When a free-standing 2D crystal of In2 Se1 Te1 (+0.75% biaxial strain in its plane) is calculated with DFT (r2SCAN), the lowest ω_opt(Γ) (< 0 if imaginary) is 35.41 1/cm.
When As3 In5 P1 Sb1 in R3m, #160 is calculated with SevenNet-l3i5 (machine-learned potential), the lowest ω_opt(Γ) (< 0 if imaginary) is 27.17 1/cm.
We ran DFT (r2SCAN) on BaCaHfTiO6 in F-43m and found that its lowest ω_opt(Γ) (< 0 if imaginary) is -160.0 1/cm.
When zinc-blende InAs in F-43m (+1.5% biaxial strain in the (110) plane) is calculated with PBEsol+D3(BJ)-ATM, the lowest ω_opt(Γ) (< 0 if imaginary) is 210.0 1/cm.